DFT results

* H-covered 3C-SiC(001)-2×1, neutral B atom on Si's site, 1.52 nm² cell: r2SCAN+rVV10 (remark: a carrier lies partly on the slab's underside) mean length of the B atom's bonds to the host (in the top atomic layer) 1.92 Å, mean length of the B atom's bonds to the host (in the third atomic layer (between the dimer rows)) 1.75 Å, mean length of the B atom's bonds to the host (in the ninth atomic layer) 1.77 Å, mean length of the B atom's bonds to the host (in the top atomic layer, without that site's H) 2.06 Å